First-principles data

Cs2PtC2 [P-3m1], (11-20) surface, 11.5 Å film
functional: PBEsol
theoretical minimum vertical band gap: 1.125 eV

BiSb5Se3Te6 [#8]
functional: PBE
remark: doubtful: the gap is so narrow that the bands may be crossed or inverted
theoretical minimum vertical band gap: 0.059 eV